Computed values

* Lu-doped polar orthorhombic Hf0.5Zr0.5O2 (Pca2₁) with Lu on 6.25% of cation sites and charge-compensating vacancies on 1.56% of O sites, ε = 0% (biaxial), (001) film, Hf15Zr15Lu2O63 SQS supercell, uniform P reversal, spacer and polar layers trading places: HSE06 on r2SCAN+rVV10 geometries theoretical band gap (at the transition state) 5.29 eV
* rock-salt CaO with 1 Ba for Ca in 16 formula units, stress-free, space group Im-3m: DD-PBE0 on r2SCAN+rVV10 geometries (remark: not checked against measurements) theoretical band gap 5.77 eV
* tetragonal (P42/nmc) Hf0.5Zr0.5O2 with Sc on 12.5% of the cation sites and compensating vacancies on 3.12% of the O sites, clamped to the polar phase's (111) plane at +2% biaxial strain, in its own lowest orientation, one quasi-random Hf14Zr14Sc4O62 cell: r2SCAN meta-GGA (remark: not checked against measurements; the tetragonal cell is distorted, and is tetragonal only on average) theoretical band gap (counting any defect levels) 4.52 eV
* vacancy-compensated N-doped HfO2 (monoclinic, P21/c) with 3.12% N on anion sites and 1.56% vacancies on O sites, in-plane lattice fixed to that of the (001)-oriented polar phase under -2% biaxial strain, own lowest-energy orientation, Hf32O61N2 supercell: HSE06 on r2SCAN+rVV10 geometries (remark: not checked against measurements) theoretical band gap (counting any defect levels) 4.91 eV
* Sr-Ge co-doped wurtzite AlN with 25% Sr and 25% Ge on the cation sites, 0 GPa, Al24Sr12Ge12N48 quasirandom supercell, single configuration: DFT-LDA (remark: the same calculation in HSE06 missed its lab check) theoretical band gap (counting any defect levels) 0.96 eV
* Gd-doped polar orthorhombic HfO2 (Pca2₁) with Gd on 6.25% of cation sites and charge-compensating vacancies on 1.56% of O sites, ε = +1% (biaxial), (001) film, Hf30Gd2O63 SQS supercell, uniform P reversal, spacer and polar layers trading places: HSE06 on r2SCAN+rVV10 geometries (remark: 4f levels left out) theoretical band gap (at the transition state) 4.94 eV
* PtS2-supported PtSSe layer (Se-Pt-S bottom to top) in AbC BcA registry, site letters run upward, cations lowercase and anions uppercase, layers constrained to equal in-plane lattice constants: HSE06 on r2SCAN+rVV10 geometries (remark: not checked against measurements) theoretical band gap 1.70 eV
* tetragonal (P42/nmc) Hf0.5Zr0.5O2 with C on 1.56% of the anion sites and compensating vacancies on 1.56% of the O sites, stress-free, one quasi-random Hf16Zr16CO62 cell: HSE06 hybrid DFT (remark: not checked against measurements; the tetragonal cell is distorted, and is tetragonal only on average) theoretical band gap (counting any defect levels) 4.09 eV
* Mg-doped polar orthorhombic Hf0.5Zr0.5O2 (Pca2₁) with Mg on 6.25% of cation sites and charge-compensating vacancies on 3.12% of O sites, ε = +2% (biaxial), (111) film, Hf15Zr15Mg2O62 SQS supercell, uniform P reversal along the tetragonal-mediated path: HSE06 on r2SCAN+rVV10 geometries (remark: the tetragonal structure is distorted) theoretical band gap (at the transition state) 5.54 eV
* bilayer of WSiGeN4 (N-Si-N-W-N-Ge-N from the bottom) in AbBcBbA BaAcAaB stacking, stacking written from the bottom layer up, anion sites capitalized: r2SCAN+rVV10 (remark: not checked against measurements) theoretical band gap 1.23 eV
* ZrSSe/ZrSe2 van der Waals bilayer in AbC AbC stacking, upper ZrSSe layer with S facing ZrSe2, Se facing vacuum and Zr in between, site letters run upward, cations lowercase and anions uppercase, layers constrained to equal in-plane lattice constants: DFT-LDA (remark: not checked against measurements; rough, as the gap is nearly or fully closed) theoretical band gap 0.11 eV
* bilayer of α-In2Se3-type Al2Te3 (fourfold side down) in AbBcA BcCaB stacking, stacking written from the bottom layer up, anion sites capitalized: rev-vdW-DF2 with spin-orbit coupling (remark: not checked against measurements; rough, as the gap is nearly or fully closed) theoretical band gap 0.01 eV
* a (101) superlattice of rutile TiO2 and ZrO2, 2 and 2 cation planes in turn, stress-free, space group P21/c: DD-PBE0 on r2SCAN+rVV10 geometries (remark: not checked against measurements) theoretical band gap 3.80 eV
* Hf0.25Zr0.75O2 + 3.12 at.% Sr (cation basis), orthorhombic Pbca, antipolar, with 1.56% of O sites empty to balance the dopant charge, 0 GPa, Zr24Hf7SrO63 quasirandom supercell, single configuration: HSE06 on r2SCAN+rVV10 geometries (remark: not checked against measurements) theoretical band gap (counting any defect levels) 5.41 eV
* Sc-doped polar orthorhombic ZrO2 (Pca2₁) with Sc on 12.5% of cation sites and charge-compensating vacancies on 3.12% of O sites, ε = +2% (biaxial), (001) film, Zr28Sc4O62 SQS supercell, uniform P reversal, oxygen moving across the cation planes via a Pbcm structure: HSE06 on r2SCAN+rVV10 geometries (remark: the polar phase is strongly distorted) theoretical band gap (at the transition state) 4.59 eV
* wurtzite-type ZnS with calcium substituted on 16.7% of the cation sites, 0 GPa, Zn40Ca8S48 quasirandom supercell, single configuration: HSE06 on r2SCAN+rVV10 geometries (remark: this method missed its lab check) theoretical band gap (counting any defect levels) 3.46 eV